{"compound": "Ti2MnIr2AgAl2", "space_group": "P-4m2", "method": "r²SCAN", "modulus of rigidity [GPa]": 102, "elastic modulus (E) [GPa]": 263, "lateral contraction ratio ν": 0.29, "D_calc [g/cc]": 10.2, "bulk modulus B [GPa]": 205, "elastic anisotropy index Aᵁ": 0.30}